Computed values

Crystal  Symmetry  Case  Functional  Result
ordered In0.25Ga0.75N  No. 38  -1.5% biaxial strain parallel to (010), zero out-of-plane strain  PBE  mean electron effective mass 0.10 m_e
CdZnSSe  No. 25  uniaxial [001] strain of +1.6%  PBE  lowest optical phonon at the zone centre (negative if imaginary) 60.57 cm⁻¹